According to our DFT code (PBE), Ni3Zn on Co-covered Ni(111) with an applied strain of +2% at 150 °C has a lowest exchange energy with the second layer of 0.22 eV, a CO adsorption energy of -1.72 eV, a C-O stretch of atop CO of 2028 cm⁻¹ and a CO coverage of 0.50 ML.
According to VASP (RPBE), Au/Pt(111) at +1% strain has a lowest exchange energy with the second layer of 0.14 eV, a height of OH above the scaling line of 0.12 eV, an overpotential of oxygen reduction of 0.799 V and a dissolution potential of 1.59 V.
At the VASP (RPBE) level, Ru(0001) with a surface layer of Pt3Sn (T = 250 °C, strain = −1.5%) shows a lowest exchange energy with the second layer of 1.09 eV, a CO adsorption energy of -0.388 eV, a M-CO stretch of atop CO of 476 cm⁻¹ and a C-O stretch of atop CO of 2064 cm⁻¹.
At the RPBE level, Os(0001) at +2% strain, 75 °C, 100 Pa shows a lowest exchange energy with the second layer of 0.00 eV, a barrier of O + H of 1.67 eV and a barrier of OH + H of 0.86 eV.
According to RPBE, Pd(111) with a top layer of Ag3Pd (temp. 180 °C, pressure 10000 Pa) has a lowest exchange energy with the second layer of 0.15 eV, a barrier of O + H of 0.72 eV and a barrier of OH + H of 0.68 eV.
According to our DFT code (PBE), Rh(111) at 135 °C and 100 Pa has a lowest exchange energy with the second layer of 0.00 eV, a barrier of O + H of 1.09 eV and a log10 of the cleaning time in seconds of -0.36.
According to RPBE, the Au3Pd overlayer on Pd-covered Re(0001) held at 150 °C has a lowest exchange energy with the second layer of 0.54 eV and a CO adsorption energy of -0.596 eV.
According to our DFT code (PBE), Ru(0001) with a surface layer of Pd3Zn (T = 285 °C, strain = −2%) has a lowest exchange energy with the second layer of 1.49 eV, a CO adsorption energy of -1.45 eV, a M-CO stretch of atop CO of 426 cm⁻¹ and a C-O stretch of atop CO of 2056 cm⁻¹.
At the VASP (RPBE) level, Rh3Pt/Ru(0001) at −2% strain, 200 °C, 10000 Pa shows a lowest exchange energy with the second layer of 0.28 eV, a barrier of O + H of 1.18 eV, a barrier of OH + H of 0.78 eV and a log10 of the cleaning time in seconds of 0.37.
According to VASP (RPBE), Au3Pd on Pd-covered Pt(111) with an applied strain of −1% at 150 °C has a lowest exchange energy with the second layer of 0.28 eV, a CO adsorption energy of -0.893 eV, a M-CO stretch of atop CO of 406 cm⁻¹ and a C-O stretch of atop CO of 2071 cm⁻¹.
According to RPBE, Pt3In on Re-covered Os(0001) with an applied strain of +1.3% at 250 °C has a lowest exchange energy with the second layer of 1.34 eV and a CO adsorption energy of -0.745 eV.
At the DFT code (PBE) level, Ag3Au/Au(111), 400 °C, 10000 Pa shows a lowest exchange energy with the second layer of -0.26 eV, a barrier of O + H of 0.62 eV, a barrier of OH + H of 0.47 eV and a log10 of the cleaning time in seconds of 0.05.
At the RPBE level, Ir(111) with a top layer of Au3Ag (temp. 200 °C, pressure 1000 Pa) shows a lowest exchange energy with the second layer of 1.46 eV, a barrier of O + H of 0.55 eV and a barrier of OH + H of 0.50 eV.
According to VASP (RPBE), Pt on Rh(111) at 250 °C and 10000 Pa with −2% applied strain has a lowest exchange energy with the second layer of 0.26 eV, a barrier of O + H of 0.95 eV, a barrier of OH + H of 0.52 eV and a log10 of the cleaning time in seconds of -2.67.
According to RPBE, Rh on Ru(0001) at 200 °C and 10 Pa with +2% applied strain has a lowest exchange energy with the second layer of 0.46 eV, a barrier of O + H of 1.18 eV and a barrier of OH + H of 0.86 eV.
At the DFT code (PBE) level, Rh(111) with a top layer of Pt3Rh (temp. 250 °C, pressure 10000 Pa) shows a lowest exchange energy with the second layer of 0.31 eV, a barrier of OH + H of 0.22 eV and a log10 of the cleaning time in seconds of -5.46.
At the DFT code (PBE) level, osmium on iridium on ruthenium (0001) at a temperature of 190 °C and a pressure of 10000 Pa shows a lowest exchange energy with the second layer of -0.81 eV, a barrier of O + H of 1.64 eV, a barrier of OH + H of 0.74 eV and a log10 of the cleaning time in seconds of 4.41.
At the VASP (RPBE) level, the Pt overlayer on Ru(0001) at a temperature of 300 °C and a pressure of 10000 Pa shows a lowest exchange energy with the second layer of 0.61 eV, a barrier of O + H of 0.96 eV, a barrier of OH + H of 0.60 eV and a log10 of the cleaning time in seconds of -3.16.
According to VASP (RPBE), Cu3Pt on Re-covered Ru(0001) with an applied strain of −1.7% at 250 °C has a lowest exchange energy with the second layer of 1.84 eV, a CO adsorption energy of -1.59 eV, a M-CO stretch of atop CO of 466 cm⁻¹ and a C-O stretch of atop CO of 2057 cm⁻¹.
At the DFT code (PBE) level, Os3Cu/Ru(0001), 300 °C, 100 Pa shows a lowest exchange energy with the second layer of -0.29 eV, a barrier of O + H of 1.86 eV, a barrier of OH + H of 1.07 eV and a log10 of the cleaning time in seconds of 4.31.
At the DFT code (PBE) level, Pd3Sn/Rh(111) at +1.5% strain, 250 °C shows a lowest exchange energy with the second layer of 0.53 eV, a M-CO stretch of atop CO of 418 cm⁻¹, a desorption temperature of 381 K and a CO coverage of 0.25 ML.
According to VASP (RPBE), Pt3In/Re(0001) at −1.5% strain, 250 °C has a lowest exchange energy with the second layer of 1.05 eV, a CO adsorption energy of -0.620 eV, a M-CO stretch of atop CO of 428 cm⁻¹ and a C-O stretch of atop CO of 2048 cm⁻¹.
At the VASP (RPBE) level, Pd3Au/Pt/Au(111), 250 °C shows a lowest exchange energy with the second layer of 0.05 eV, a CO adsorption energy of -1.74 eV, a M-CO stretch of atop CO of 453 cm⁻¹ and a C-O stretch of atop CO of 2060 cm⁻¹.
At the VASP (RPBE) level, the Pd/Pt/Ir(111) surface strained by +2% and held at 200 °C shows a lowest exchange energy with the second layer of 0.03 eV, a CO adsorption energy of -1.36 eV, a M-CO stretch of atop CO of 438 cm⁻¹ and a C-O stretch of atop CO of 2064 cm⁻¹.